Computed values

orthorhombic Fe₅Ni₆Al (Immm, orthorhombic), uniaxial strain ∥ [001]: +1.5%, transverse dimensions constant | r2SCAN meta-GGA | total magnetic moment per atom 1.45 μB per atom